Computed values

Q: What does r2SCAN + SOC give for CB electrons in HgAgSbSe2 (space group #11) (remark: The undoped crystal's own electrons and holes change the coefficient by 10 μV/K or more up to 10¹⁸ per cm³ at 300 K, up to 10¹⁹ at 600 K and up to 10²⁰ at 900 K, and the second set's often at heavier doping and lower temperature too. Those values hang on the gap, and on giving electrons and holes the same relaxation time. r2SCAN usually makes a gap too narrow. HSE06 gives these bands a gap of 0.33 eV)?
A: The Seebeck coefficient at 600 K and a carrier concentration of 1e+18 cm⁻³ is -104 μV K⁻¹, the Seebeck coefficient at 600 K and a carrier concentration of 1e+19 cm⁻³ is -272 μV K⁻¹, the Seebeck coefficient at 600 K and a carrier concentration of 1e+20 cm⁻³ is -290 μV K⁻¹ and the Seebeck coefficient at 600 K and a carrier concentration of 1e+21 cm⁻³ is -100 μV K⁻¹.

Task: estimate the HSE06 + SOC result for CB electrons in yttrium tin selenide Y2SnSe4 (space group #12).
Answer: Seebeck coefficient at 600 K and a carrier concentration of 1e+18 cm⁻³ -626 μV K⁻¹, Seebeck coefficient at 600 K and a carrier concentration of 1e+19 cm⁻³ -428 μV K⁻¹, Seebeck coefficient at 600 K and a carrier concentration of 1e+20 cm⁻³ -234 μV K⁻¹ and Seebeck coefficient at 600 K and a carrier concentration of 1e+21 cm⁻³ -71 μV K⁻¹

Q: What does r2SCAN + SOC give for mobile holes (h⁺) in gallium selenide Ga2Se5 (space group #87)?
A: The Seebeck coefficient at 600 K and a carrier concentration of 1e+18 cm⁻³ is 736 μV K⁻¹, the Seebeck coefficient at 600 K and a carrier concentration of 1e+19 cm⁻³ is 538 μV K⁻¹, the Seebeck coefficient at 600 K and a carrier concentration of 1e+20 cm⁻³ is 340 μV K⁻¹ and the Seebeck coefficient at 600 K and a carrier concentration of 1e+21 cm⁻³ is 145 μV K⁻¹.

Task: estimate the r2SCAN + SOC result for CB electrons in 10H-ZnS (space group #186).
Answer: Seebeck coefficient at 600 K and a carrier concentration of 1e+18 cm⁻³ -385 μV K⁻¹, Seebeck coefficient at 600 K and a carrier concentration of 1e+19 cm⁻³ -194 μV K⁻¹ and Seebeck coefficient at 600 K and a carrier concentration of 1e+20 cm⁻³ -64 μV K⁻¹

Task: estimate the HSE06 + SOC result for mobile holes (h⁺) in Zn8TeSe7 (space group #216).
Answer: Seebeck coefficient at 600 K and a carrier concentration of 1e+18 cm⁻³ 583 μV K⁻¹, Seebeck coefficient at 600 K and a carrier concentration of 1e+19 cm⁻³ 386 μV K⁻¹, Seebeck coefficient at 600 K and a carrier concentration of 1e+20 cm⁻³ 200 μV K⁻¹ and Seebeck coefficient at 600 K and a carrier concentration of 1e+21 cm⁻³ 70 μV K⁻¹

Q: What does r2SCAN + SOC give for mobile holes (h⁺) in bismuth tin oxide Bi12SnO20 (space group #197)?
A: The Seebeck coefficient at 600 K and a carrier concentration of 1e+18 cm⁻³ is 711 μV K⁻¹, the Seebeck coefficient at 600 K and a carrier concentration of 1e+19 cm⁻³ is 513 μV K⁻¹, the Seebeck coefficient at 600 K and a carrier concentration of 1e+20 cm⁻³ is 318 μV K⁻¹ and the Seebeck coefficient at 600 K and a carrier concentration of 1e+21 cm⁻³ is 142 μV K⁻¹.

Task: estimate the r2SCAN + SOC result for CB electrons in lithium strontium antimonide Li4Sr3Sb4 (space group #71) (remark: The undoped crystal's own electrons and holes change the coefficient by 10 μV/K or more up to 10²⁰ per cm³ at 300 K, up to 10²⁰ at 600 K and up to 10²⁰ at 900 K, and the second set's often at heavier doping and lower temperature too. Those values hang on the overlap, and on giving electrons and holes the same relaxation time. r2SCAN can close a real gap. HSE06 gives these bands no gap).
Answer: Seebeck coefficient at 600 K and a carrier concentration of 1e+18 cm⁻³ -6 μV K⁻¹, Seebeck coefficient at 600 K and a carrier concentration of 1e+19 cm⁻³ -7 μV K⁻¹, Seebeck coefficient at 600 K and a carrier concentration of 1e+20 cm⁻³ -13 μV K⁻¹ and Seebeck coefficient at 600 K and a carrier concentration of 1e+21 cm⁻³ -28 μV K⁻¹

Q: What does HSE06 + SOC give for mobile holes (h⁺) in AlAgSeS (space group #9)?
A: The Seebeck coefficient at 600 K and a carrier concentration of 1e+18 cm⁻³ is 748 μV K⁻¹, the Seebeck coefficient at 600 K and a carrier concentration of 1e+19 cm⁻³ is 550 μV K⁻¹, the Seebeck coefficient at 600 K and a carrier concentration of 1e+20 cm⁻³ is 354 μV K⁻¹ and the Seebeck coefficient at 600 K and a carrier concentration of 1e+21 cm⁻³ is 169 μV K⁻¹.

Q: What does HSE06 + SOC give for holes in Ca2ScTaO6 (space group P21/c)?
A: The Seebeck coefficient at 600 K and a carrier concentration of 1e+18 cm⁻³ is 817 μV K⁻¹, the Seebeck coefficient at 600 K and a carrier concentration of 1e+19 cm⁻³ is 619 μV K⁻¹, the Seebeck coefficient at 600 K and a carrier concentration of 1e+20 cm⁻³ is 422 μV K⁻¹ and the Seebeck coefficient at 600 K and a carrier concentration of 1e+21 cm⁻³ is 240 μV K⁻¹.

Task: estimate the r2SCAN + SOC result for CB electrons in Be2TeSe (space group #122).
Answer: Seebeck coefficient at 600 K and a carrier concentration of 1e+18 cm⁻³ -567 μV K⁻¹, Seebeck coefficient at 600 K and a carrier concentration of 1e+19 cm⁻³ -370 μV K⁻¹, Seebeck coefficient at 600 K and a carrier concentration of 1e+20 cm⁻³ -183 μV K⁻¹ and Seebeck coefficient at 600 K and a carrier concentration of 1e+21 cm⁻³ -54 μV K⁻¹

Task: estimate the HSE06 + SOC result for CB electrons in magnesium cadmium zinc oxide Mg6CdZnO8 (space group #123).
Answer: Seebeck coefficient at 600 K and a carrier concentration of 1e+18 cm⁻³ -428 μV K⁻¹, Seebeck coefficient at 600 K and a carrier concentration of 1e+19 cm⁻³ -235 μV K⁻¹ and Seebeck coefficient at 600 K and a carrier concentration of 1e+20 cm⁻³ -82 μV K⁻¹

Task: estimate the HSE06 + SOC result for mobile holes (h⁺) in C2H8NNaO6P2 (space group #2).
Answer: Seebeck coefficient at 600 K and a carrier concentration of 1e+18 cm⁻³ 728 μV K⁻¹, Seebeck coefficient at 600 K and a carrier concentration of 1e+19 cm⁻³ 530 μV K⁻¹, Seebeck coefficient at 600 K and a carrier concentration of 1e+20 cm⁻³ 332 μV K⁻¹ and Seebeck coefficient at 600 K and a carrier concentration of 1e+21 cm⁻³ 139 μV K⁻¹

Q: What does HSE06 + SOC give for mobile holes (h⁺) in CaB2F8 (space group #12) (remark: The holes are so heavy that they may hop rather than move in bands, which the calculation assumes)?
A: The Seebeck coefficient at 600 K and a carrier concentration of 1e+18 cm⁻³ is 879 μV K⁻¹, the Seebeck coefficient at 600 K and a carrier concentration of 1e+19 cm⁻³ is 680 μV K⁻¹, the Seebeck coefficient at 600 K and a carrier concentration of 1e+20 cm⁻³ is 482 μV K⁻¹ and the Seebeck coefficient at 600 K and a carrier concentration of 1e+21 cm⁻³ is 284 μV K⁻¹.

Task: estimate the HSE06 + SOC result for electrons in hexagonal BaTiS3 (space group P63/mmc).
Answer: Seebeck coefficient at 600 K and a carrier concentration of 1e+18 cm⁻³ -77 μV K⁻¹, Seebeck coefficient at 600 K and a carrier concentration of 1e+19 cm⁻³ -164 μV K⁻¹ and Seebeck coefficient at 600 K and a carrier concentration of 1e+20 cm⁻³ -108 μV K⁻¹

Q: What does HSE06 + SOC give for mobile holes (h⁺) in calcium niobium oxide CaNb2O4 (space group #57)?
A: The Seebeck coefficient at 600 K and a carrier concentration of 1e+18 cm⁻³ is 534 μV K⁻¹, the Seebeck coefficient at 600 K and a carrier concentration of 1e+19 cm⁻³ is 338 μV K⁻¹, the Seebeck coefficient at 600 K and a carrier concentration of 1e+20 cm⁻³ is 157 μV K⁻¹ and the Seebeck coefficient at 600 K and a carrier concentration of 1e+21 cm⁻³ is 48 μV K⁻¹.

Task: estimate the HSE06 + SOC result for CB electrons in zinc zirconium oxide ZnZrO3 (space group #167).
Answer: Seebeck coefficient at 600 K and a carrier concentration of 1e+18 cm⁻³ -493 μV K⁻¹, Seebeck coefficient at 600 K and a carrier concentration of 1e+19 cm⁻³ -298 μV K⁻¹, Seebeck coefficient at 600 K and a carrier concentration of 1e+20 cm⁻³ -126 μV K⁻¹ and Seebeck coefficient at 600 K and a carrier concentration of 1e+21 cm⁻³ -72 μV K⁻¹